DFT results

Si(001) channel with La-doped HfO2/SiO2 as gate dielectric, O atom (bonded to 1 P at 1.65 Å and 1 Si at 1.66 Å with an angle of 147°; bonded to the added P; at the Si/SiO2 interface at the channel's lower face) at a Si dangling bond (backed by two Si and one O) with P in place of the Si (charge 0; 0.3 Å into the Si from the Si/SiO2 interface at the channel's lower face) in a stack | HSE06 ΔSCF (remark: atoms' shifts narrowly missed their lab check; one small model of the interface) | O 1s CLS vs. the average BE in the interior of the defect-free a-SiO2 layer atop the channel -1.11 eV
Al2O3 film on the Al0.25Ga0.75N(0001) substrate, O atom (bonded to 3 Al at 1.71 to 1.86 Å; 5.0 Å from the defect's centre; 5.1 Å into the amorphous Al2O3 from the interface at the Ga face (0001) of Al0.25Ga0.75N) at an O vacancy (charge 0; 3.6 Å into the amorphous Al2O3 from the interface at the Ga face (0001) of Al0.25Ga0.75N) in a stack | PBEsol ΔSCF on HSE06 geometries (remark: atoms' shifts narrowly missed their lab check; one small model of the interface; the glass has partly ordered) | O 1s chemical shift relative to the same atom in the absence of the defect -0.02 eV | initial-state O 1s binding energy shift relative to the same atom in the defect-free structure -0.02 eV | O 1s chemical shift due to final-state effects, relative to the same atom in the defect-free system 0.00 eV
amorphous indium gallium zinc oxide with an atomic ratio of In:Ga:Zn = 2:1:1, O atom (neighbours In at 2.07 Å (which has 5 O), In at 2.23 Å (6 O), In at 2.27 Å (6 O), In at 2.39 Å (5 O); 2.26 Å from the defect) at an O vacancy (charge +2; the missing O was bonded to 3 In and 1 Ga; nearest metals In at 2.2 Å, In at 2.3 Å, Ga at 2.4 Å, In at 2.5 Å and In at 3.3 Å) | LAK ΔSCF on r²SCAN geometries (remark: not checked against measurements; a learned potential made the glass; without the cell's charged background, about 0.2 eV higher per unit of positive charge) | O 1s BE shift vs. mean O BE of the defect-free film 0.15 eV
amorphous HfO2 on amorphous In2O3, O atom (bonded to 2 Hf at 2.06 to 2.13 Å and 1 La at 2.24 Å; bonded to the added La; 2.8 Å into the amorphous HfO2 from the interface) at an O vacancy with 2 La in place of 2 Hf beside it (charge 0; 1.6 Å into the amorphous HfO2 from the interface) in a stack | r²SCAN ΔSCF on HSE06 geometries (remark: atoms' shifts narrowly missed their lab check; one small model of the interface; includes a wider rearrangement of the stack; includes this model's interface dipole) | O 1s core-electron binding energy shift (ΔCEBE), zeroed at the interior average of the amorphous In2O3 film without the defect -0.54 eV
hydroxylated wurtzite-phase ZnO(10-10) carrying 3.0 terminal and 3.0 bridging OH with 3.0 co-adsorbed H2O per nm², O atom (in CHO2; bonded to C, and to Zn of the surface) of reacted HCOOH (split into CHO2 (on Zn) and H (on O)), coverage = 0.75/nm2 | HSE06 ΔSCF on r²SCAN+rVV10 geometries (remark: not checked against measurements; other products may be lower) | O 1s binding energy minus that of O bonded to C in gaseous HCOOH -2.34 eV
amorphous SiO2 sandwiched between TiN(001) electrodes with 1.7 additional O atoms/nm², O atom (bonded to 1 Si at 1.61 Å and 1 Ti at 1.96 Å with an angle of 130°; 2.4 Å from the defect's centre; 2.0 Å into the amorphous SiO2 from the electrode's outer plane) at an O vacancy (2.0 Å into the amorphous SiO2 from the electrode's outer plane) in a stack | LAK ΔSCF on r²SCAN geometries (remark: atoms' shifts narrowly missed their lab check; one small model of the interface) | O 1s chemical shift relative to the same atom in the absence of the defect -0.16 eV
amorphous indium gallium zinc oxide with an atomic ratio of In:Ga:Zn = 3:1:1, O atom (neighbours Zn at 1.91 Å (which has 4 O), In at 2.04 Å (4 O), In at 2.11 Å (5 O); 2.33 Å from the defect) at an O vacancy (charge 0; the missing O was bonded to 2 In and 2 Zn; nearest metals Zn at 1.5 Å, In at 1.9 Å, In at 2.3 Å, Zn at 2.3 Å and Zn at 3.5 Å) | r²SCAN ΔSCF (remark: not checked against measurements; a learned potential made the glass; it may ionize in a larger cell) | O 1s BE shift vs. mean O BE of the defect-free film 0.16 eV
SiO2/Si0.75Ge0.25(110) strained to Si, O atom (bonded to 2 Si at 1.62 Å with an angle of 132°; 3.3 Å from the defect's centre; 2.4 Å into the amorphous SiO2 from the interface) at a Si dangling bond (backed by three Si, a centre of the Pb family) with added F (charge 0; 0.1 Å into the Si0.75Ge0.25 from the interface) in a stack | r²SCAN ΔSCF on HSE06 geometries (remark: atoms' shifts narrowly missed their lab check; one small model of the interface) | O 1s chemical shift relative to the same atom in the absence of the defect -0.07 eV
amorphous In-Ga-Zn oxide (In:Ga:Zn = 5:1:6), O atom (of a hydroxyl; neighbours Zn at 1.98 Å (which has 4 O), Zn at 2.15 Å (4 O), In at 2.16 Å (5 O); H at 0.979 Å; 0.98 Å from the defect) at interstitial H (charge -1; as a hydroxyl; nearest metals Zn at 2.3 Å, Zn at 2.4 Å, Zn at 2.5 Å, In at 2.9 Å and Zn at 2.9 Å) | LAK ΔSCF on r²SCAN geometries (remark: a learned potential made the glass; it may ionize in a larger cell; metals trap two of the electrons, and in HSE06 such forms are almost never as stable as charge +1; includes a lasting rearrangement of the glass; without the cell's charged background, about 0.2 eV higher per unit of positive charge) | O 1s BE shift vs. mean O BE of the defect-free film 1.32 eV
bare θ-TaN(0001), ending in Ta, O atom (bonded to 3 Ta of the surface; one of 4 alike) of reacted RuO4 (split into Ru (on Ta) and 4 × O (on Ta)), coverage = 1.12/nm2 | r²SCAN ΔSCF on r²SCAN+rVV10 geometries (remark: not checked against measurements; the surface is metastable, as it has a lower form; other products may be lower) | O 1s BE shift (after adding the work function of the surface without adsorbates, reference: O attached to Ru in RuO4 vapor) -3.71 eV | O 1s BE shift, initial-state part (adsorbate-free surface WF added, reference: O bonded to Ru in gas-phase RuO4) -1.23 eV | O 1s BE shift due to final-state effects, referenced to O bound to Ru in RuO4 vapor (WF of the adsorbate-free surface added to the BE) -2.48 eV
Hf0.5Zr0.5O2/SiO2 gate stack on Si(001), O atom (bonded to 2 Si at 1.67 Å with an angle of 164°; 2.7 Å from the defect's centre; 2.8 Å into the amorphous SiO2 from the Si/SiO2 interface at the channel's lower face) at interstitial H (charge +1; 2.8 Å into the amorphous SiO2 from the SiO2/Hf0.5Zr0.5O2 interface nearest the channel's lower face) in a stack | HSE06 ΔSCF (remark: atoms' shifts narrowly missed their lab check; one small model of the interface) | O 1s CLS vs. the average BE in the interior of the defect-free a-SiO2 layer atop the channel 0.90 eV
amorphous indium gallium zinc oxide with an atomic ratio of In:Ga:Zn = 10:1:1, O atom (neighbours In at 2.04 Å (which has 6 O), In at 2.12 Å (6 O), In at 2.13 Å (6 O); 3.47 Å from the defect) at an O vacancy holding one H (charge +1; as H on metal; the missing O was bonded to 4 In; nearest metals In at 2.0 Å, In at 2.5 Å, In at 2.6 Å, In at 3.4 Å and In at 4.2 Å) | r²SCAN ΔSCF (remark: not checked against measurements; a learned potential made the glass; without the cell's charged background, about 0.2 eV higher per unit of positive charge) | O 1s BE shift vs. mean O BE of the defect-free film -0.46 eV
pristine Pd(111), O atom (bonded to C, and to Pd of the surface) of intact adsorbed HCOOH, coverage = 0.95/nm2 | RPBE ΔSCF on r²SCAN+rVV10 geometries (remark: not checked against measurements) | O 1s BE shift (after adding the work function of the surface without adsorbates, reference: O attached to C in HCOOH vapor) -1.88 eV
hexagonal boron nitride, oxygen–boron defect pair (O_{N}–B_{N}), at the measured lattice, charge +1, atom: O with 3 B at 1.46 to 1.52 Å, part of the defect | r²SCAN ΔSCF (remark: such values missed their lab check) | O 1s core-level shift with respect to O_N in the +1 charge state -0.37 eV | initial-state contribution to the O 1s core-level shift relative to substitutional O on the N site in charge state +1 -0.28 eV | final-state screening term in ΔEB(O 1s) relative to O_N(q = +1) -0.09 eV
4H-carborundum (P63mc, hexagonal), silicon–oxygen defect pair (Si_{C}–O_{C}), 4H polytype, charge +2, on the C site with 4 Si at 1.88 to 1.90 Å and the C site with 4 Si at 1.89 Å, atom: O with 3 Si at 1.87 to 1.88 Å, part of the defect | r²SCAN ΔSCF (remark: such values missed their lab check) | O 1s core-level shift with respect to O_C in the +2 charge state -0.16 eV | initial-state contribution to the O 1s core-level shift relative to substitutional O on the C site in charge state +2 -0.34 eV | final-state screening term in ΔEB(O 1s) relative to O_C(q = +2) 0.18 eV
amorphous Ga2O3, O atom (neighbours Ga at 1.88 Å (which has 5 O), Ga at 1.89 Å (4 O), Ga at 1.95 Å (4 O); 2.91 Å from the defect) at an O vacancy (charge 0; the missing O was bonded to 3 Ga; nearest metals Ga at 2.1 Å, Ga at 2.1 Å, Ga at 2.3 Å, Ga at 3.0 Å and Ga at 3.2 Å) | r²SCAN ΔSCF (remark: not checked against measurements; a learned potential made the glass) | O 1s BE shift vs. mean O BE of the defect-free film 0.52 eV
α-Al2O3 (R-3c), Ca on Al's site next to a vacancy of O, charge +1, atom: O with 3 Al at 1.82 to 1.90 Å and 1 Ca at 2.49 Å, 2.5 Å from the defect | PBEsol ΔSCF on r²SCAN geometries (remark: such values missed their lab check) | O 1s core-level shift relative to the perfect crystal -0.46 eV
amorphous HfO2 bearing 6.7 fluorine atoms per square nanometer, O atom (bonded to H and C, and to Hf of the surface; donating an H bond to F) of intact adsorbed iPrOH, coverage = 0.84/nm2 | PBEsol ΔSCF on r²SCAN+rVV10 geometries (remark: not checked against measurements; one small patch, and a learned potential made the glass; the surface is metastable, as it has a lower form; a bond of the surface opens) | oxygen 1s core-level binding-energy shift relative to O bonded to H and C in gaseous iPrOH 0.47 eV
fluorite ceric oxide, oxygen vacancy (V_{O}), charge +2, atom: O with 4 Ce at 2.30 to 2.50 Å, 2.5 Å from the defect | HSE06 ΔSCF on r²SCAN geometries (remark: such values missed their lab check) | O 1s core-level shift relative to the perfect crystal 0.31 eV
amorphous Al2O3/amorphous InGa3Zn2O8 heterostructure, O atom (bonded to 2 Al at 1.80 to 1.88 Å, 1 Ga at 1.86 Å and 1 Zn at 1.99 Å; 4.6 Å from the defect's centre; 0.1 Å into the amorphous Al2O3 from the interface) at an O vacancy (charge +2; 0.2 Å into the amorphous InGa3Zn2O8 from the interface) in a stack | PBEsol ΔSCF on HSE06 geometries (remark: atoms' shifts narrowly missed their lab check; one small model of the interface; includes a wider rearrangement of the stack) | O 1s core-electron binding energy shift (ΔCEBE), zeroed at the interior average of the amorphous Al2O3 film without the defect 0.79 eV | O 1s core-level shift in the initial-state approximation, relative to the average for atoms inside the amorphous Al2O3 in the absence of the defect 1.19 eV | final-state contribution to the O 1s core-level shift relative to the mean line inside defect-free amorphous Al2O3 -0.40 eV
gaseous thionyl chloride (SOCl2), O atom (bonded to S), one molecule in free space | all-electron r²SCAN ΔSCF on r²SCAN+rVV10 geometries | O 1s BE shift from O with 2 bonded H neighbors in H2O vapor -0.76 eV
SiO2-on-Si(001) system compressed by 1.5% along both in-plane axes, O atom (bonded to 2 Si at 1.65 to 1.68 Å with an angle of 137°; 2.9 Å from the defect's centre; 0.5 Å into the Si from the interface) at a Si vacancy (charge 0; 2.1 Å into the Si from the interface) in a stack | r²SCAN ΔSCF on HSE06 geometries (remark: atoms' shifts narrowly missed their lab check; one small model of the interface; includes this model's interface dipole) | O 1s core-electron binding energy shift (ΔCEBE), zeroed at the interior average of the amorphous SiO2 film without the defect -1.69 eV
amorphous Al2O3/amorphous SiO2 heterostructure, O atom (bonded to 3 Al at 1.78 to 1.83 Å; 2.5 Å from the defect's centre; 0.6 Å into the amorphous Al2O3 from the interface) at interstitial H (charge -1; 1.4 Å into the amorphous SiO2 from the interface) in a stack | PBEsol ΔSCF on HSE06 geometries (remark: atoms' shifts narrowly missed their lab check; one small model of the interface) | O 1s chemical shift relative to the same atom in the absence of the defect -0.89 eV | initial-state O 1s binding energy shift relative to the same atom in the defect-free structure -0.81 eV | O 1s chemical shift due to final-state effects, relative to the same atom in the defect-free system -0.08 eV
In2O3 in the amorphous state, O atom (of a hydroxyl; neighbours In at 2.15 Å (which has 5 O), In at 2.17 Å (5 O); H at 0.974 Å; 0.97 Å from the defect) at interstitial H (charge -1; as a hydroxyl; nearest metals In at 2.6 Å, In at 2.7 Å, In at 2.9 Å, In at 3.2 Å and In at 3.2 Å) | LAK ΔSCF on r²SCAN geometries (remark: a learned potential made the glass; metals trap two of the electrons, and in HSE06 such forms are almost never as stable as charge +1; includes a lasting rearrangement of the glass; without the cell's charged background, about 0.2 eV higher per unit of positive charge) | O 1s BE shift vs. mean O BE of the defect-free film 1.22 eV